Calculated properties

Compound  Symmetry  System  Functional  Result
rhombohedral CH6F6N3Sb  R-3m, #166  -  HSE06+D3  V/N 10 A^3/atom
monoclinic tantalum arsenide TaAs2  C2/m, #12  under biaxial strain of +2% in the (001) plane, other dimensions fixed  r2SCAN  strain energy per atom 14.86 meV atom⁻¹; direction-averaged in-plane stress σip (positive for tension) 6.336 GPa
Na2LiCa6N3Se3  C2/m  +3% biaxial strain in the (100) plane  LDA  calculated Eg 0.7 eV
tetragonal vanadium molybdenum silicide VMo5Si2  P-4m2, #115  at the lattice parameters of VMo5Ge2  PBEsol  mean density of states in a window of roughly ±0.2 eV centred on EF 0.512 states/eV per atom